DFT results

Sr3FeSbO7 (I4mm) / r2SCAN+U / density-of-states mass of conduction electrons: 0.66 mₑ / NC (300 K): 1.3e+19 cm⁻³ / gap to the next-higher conduction band in the same spin channel: 1.01 eV / hole eff. mass: 0.92 mₑ / density of states effective mass of holes: 2.9 mₑ / effective DOS Nv (T = 300 K): 1.3e+20 cm⁻³